DFT results

Within r2SCAN+rVV10, Ir2 Te2 V1 in Pnma, orthorhombic is found to have a largest atomic moment of 1.39 μB, a magnetisation of 0.00 T, a size of the spin polarisation at Fermi level of 0.00 % and a lead of parallel spins over the best other order of -22 meV per magnetic atom.
Ba3 Ir2 O9 Sc1 in P6₃/mmc, hexagonal was studied in DFT-r2SCAN (remark: the magnetic order is undecided), where its largest atomic moment equals 0.14 μB, its magnetisation equals 0.04 T, its size of the spin polarisation at Fermi level equals 17 % and its lead of parallel spins over the best other order equals 1 meV per magnetic atom.
Within DFT-r2SCAN, Cd15 N32 Ni1 Si16 in P1, triclinic (remark: the magnetic order is undecided) is found to have a largest atomic moment of 1.55 μB, a magnetisation of 0.03 T and a lead of parallel spins over the best other order of 0.0 meV per magnetic atom.
cubic perovskite KNiF₃ was studied in DFT-r2SCAN, where its largest atomic moment equals 1.68 μB, its magnetisation equals 0.00 T and its lead of parallel spins over the best other order equals -113 meV per magnetic atom. Experiment gives KNiF3 (Pm-3m) an ordered moment of 1.9 μB (perovskite, for Ni, neutron diffraction).
Within r2SCAN+U, F5 K2 Mo1 in Pnma, orthorhombic is found to have a largest atomic moment of 1.68 μB, a magnetisation of 0.00 T and a lead of parallel spins over the best other order of -20 meV per magnetic atom.
Within DFT-r2SCAN, ordered YTe₀.₅Se₀.₅ in R3m, rhombohedral (remark: the magnetic order is undecided) is found to have a largest atomic moment of 0.17 μB, a magnetisation of 0.00 T, a size of the spin polarisation at Fermi level of 0.00 % and a lead of parallel spins over the best other order of -4 meV per magnetic atom.
Within DFT-r2SCAN, Mn1 Pt2 Ti1 in P4/mmm, tetragonal is found to have a largest atomic moment of 3.65 μB, a magnetisation of 0.57 T, a size of the spin polarisation at Fermi level of 93 % and a lead of parallel spins over the best other order of 173 meV per magnetic atom.
Within r2SCAN+U, Ni3O4 in Cmmm is found to have a largest atomic moment of 1.66 μB, a magnetisation of 0.00 T and a lead of parallel spins over the best other order of -105 meV per magnetic atom.
Lu1 Nb1 Si1 in P4/nmm, tetragonal was studied in DFT-r2SCAN (remark: the magnetic order is undecided), where its largest atomic moment equals 0.17 μB, its magnetisation equals 0.12 T, its size of the spin polarisation at Fermi level equals 18 % and its lead of parallel spins over the best other order equals 2 meV per magnetic atom.
Within DFT-r2SCAN, Al8 Ir2 V1 in C2/m, monoclinic is found to have a largest atomic moment of 1.14 μB, a magnetisation of 0.00 T, a size of the spin polarisation at Fermi level of 0.00 % and a lead of parallel spins over the best other order of -28.8 meV per magnetic atom.
Within DFT-r2SCAN, C1 Ce1 P1 Ru2 in Cmcm, orthorhombic (remark: the magnetic order is undecided) is found to have a largest atomic moment of 0.66 μB, a magnetisation of 0.00 T, a size of the spin polarisation at Fermi level of 0.00 % and a lead of parallel spins over the best other order of -3 meV per magnetic atom.
Gd3 Tl5 in Cmcm, orthorhombic was studied in DFT-r2SCAN, where its largest atomic moment equals 7.25 μB, its magnetisation equals 0.00 T, its size of the spin polarisation at Fermi level equals 0.00 % and its lead of parallel spins over the best other order equals -26 meV per magnetic atom.